Simulation summary

With r2SCAN meta-GGA, we obtain for the Nb1 O4 Rh1(001) surface (Pbcn) an adsorption energy of whole H2 in r2SCAN of -0.81 eV.
With HSE06 hybrid DFT, we obtain for Al3 Ca4 Fe1 O24 Pb4 V4 (P-43m) a magnetic moment of 0.00 μB/atom.
With r2SCAN meta-GGA, we obtain for Al2 Ni1 S3 (Cmc21) a shear modulus of 37 GPa and a Young's modulus of 99 GPa.
Calculations on Ag3 O4 Re1 Se1 (P213) with r2SCAN meta-GGA yield a magnetic moment of 0.00 μB/atom.
With RPBE, we obtain for the Bi2 Ru8 Sc1 Zr5(110) surface (P4/mmm) (remark: on the ZrRu side of (110), nearest to Ru) a barrier to splitting gaseous N2 in RPBE of 0.16 eV.
With r2SCAN+rVV10, we obtain for Hg1 Pt1 Te36 Zn34 (Cm) a volume of 28.2 Å³/atom.
With G0W0@r2SCAN, we obtain for Mg3 S4 V1 (Cmmm) (start: r²SCAN) a band gap by G0W0 from r2SCAN of 2.52 eV, a least direct gap within one spin by G0W0 from r2SCAN of 2.70 eV, a splitting of the conduction edge between the spins by G0W0 from r2SCAN of 0.00 eV and a splitting of the valence edge between the spins by G0W0 from r2SCAN of 0.00 eV.
With r2SCAN meta-GGA, we obtain for the Te4 Th1(001) surface (P4/nbm) a surface energy of 0.04 J/m2.
With r2SCAN meta-GGA, we obtain for Cu2 Th1 Zn9 (I41/amd) a bulk modulus of 112 GPa.
Calculations on Fr1 O3 Pa1 (Pm-3m) with r2SCAN+rVV10 yield a formation energy of -3.27 eV/atom.
With r2SCAN meta-GGA, we obtain for Be1 Cs2 Te4 Zn2 (Ibam) a magnetic moment of 0.00 μB/atom.
Calculations on a (011)-oriented surface of Sb(N3)3 (antimony(III) azide) (P-1) with r2SCAN+rVV10 yield a surface energy of 0.26 J/m2.
With r2SCAN+rVV10, we obtain for Ag1 Cs1 Hg2 Si2 Te6 (P-1) (remark: with most of the surface rearranged) a mean surface energy of the equilibrium shape of 0.25 J/m², a share of the equilibrium shape on its main form of face of 25 %, a flatness of the equilibrium shape of 1.73, an elongation of the equilibrium shape of 1.16, a sphericity of the equilibrium shape of 0.86 and a formation energy of a 5 nm particle of -0.237 eV per atom.
Calculations on phosphorus substituting for sulfur (P_S) in B3 beryllium monosulfide with the study of a defect (r2SCAN, against HSE06's band edges, with one trapped carrier's self-interaction removed) yield a defect's formation energy in mid-gap, under the growth that favours it of 1.02 eV.
Calculations on CoRu2Si3 (P212121) with r2SCAN meta-GGA yield a shear modulus of 103 GPa and a Young's modulus of 268 GPa.
Calculations on Li3Co2Mn3O8 (Fmm2) with r2SCAN+U yield a magnetic moment of 0.50 μB/atom.
Calculations on CdSe (cadmium(II) selenide) (Fm-3m) with r2SCAN, harmonic yield a lowest optical phonon at Γ (negative if imaginary) by r2SCAN of 91 cm⁻¹, a highest phonon at Γ without the LO shift by r2SCAN of 91 cm⁻¹, a lowest phonon among the waves that double the cell (negative if imaginary) by r2SCAN of -48 cm⁻¹, a most imaginary phonon (negative, or 0 if there is none) by r2SCAN of -48 cm⁻¹ and a top of the phonon spectrum by r2SCAN of 166 cm⁻¹. Experimentally, CdSe (P63mc) has a zone-centre TO phonon of 165 cm⁻¹.
With r2SCAN+rVV10, we obtain for ZnI2 (zinc(II) iodide) (I41/acd) a bulk modulus of 12 GPa.
With r2SCAN+rVV10, we obtain for S4 W1 (C2/c) a volume of 23.5 Å³/atom.
Calculations on F4 Nb4 O12 Pb1 Sn3 (P2/c) with r2SCAN+rVV10 yield a magnetic moment of 0.00 μB/atom.
Calculations on sulvanite-type copper niobium sulfide with a fit to the RPA's screening (on r2SCAN's bands) yield an inverse range of the screening of 1.29 Å⁻¹.
With HSE06 hybrid DFT, we obtain for Ge2 O7 Rb2 Si1 (Cc) a calculated band gap of 4.79 eV.
Calculations on Ag2 Ba3 O5 Sc2 Te2 (I4/mmm) with r2SCAN meta-GGA yield an electronic permittivity of 5.89, a lowest optical vibration at Γ of 46 cm⁻¹ and a highest vibration at Γ, with the longitudinal shift of 798 cm⁻¹.
Calculations on Sr3Hg9TeS11 (P1) with HSE06 hybrid DFT yield a calculated band gap of 2.06 eV.